diethylzinc (DEZ) adsorbed on a bare Rh(111) slab (coverage 1.01 per nm², reacted: split into ZnC2H5 (on Rh) and C2H5 (on Rh), 1 Zn-C bond opened) was studied in r2SCAN+rVV10, where its shortest bond from adsorbate Zn to surface Rh equals 2.56 angstrom, its shortest bond from adsorbate C to surface Rh equals 2.10 angstrom and its shortest bond from adsorbate H to surface Rh equals 1.87 angstrom.